DFT results

We ran r2SCAN+rVV10//rev-vdW-DF2 on the reaction Rh(acac)(cod)* + O* → Rh(cod)* + CH3C(O)2CHC(CH3)O* on Rh(111) precovered with 5.1 O per nm² (1.57 nm² cell, acac: acetylacetonate, cod: 1,5-cyclooctadiene) (remark: the same calculation in rev-vdW-DF2 missed its lab check on clean surfaces' barriers; the barrier may be far too high, as the path may not begin at the reactant's lowest pose; the barrier may be too low, as DFT didn't follow the whole path; DFT didn't follow the whole path; the slab's lower magnetic state isn't used) and found that its activation barrier from the separately adsorbed reactants is 1.75 eV. We ran optB88-vdW//rev-vdW-DF2 on the reaction C2H2* + O* → CHC* + OH* on Ir(100) (remark: the same calculation in rev-vdW-DF2 missed its lab check) and found that its activation barrier from the separately adsorbed reactants is 1.37 eV. When Al(CH3)3F* + MoF5* → Al(CH3)2F* + Mo(CH3)F5* on Mo(111) is calculated with rev-vdW-DF2 (remark: this method missed its lab check; only an estimate, as no saddle converged; further bonds break past the saddle), the activation barrier from the separately adsorbed reactants is 1.69 eV.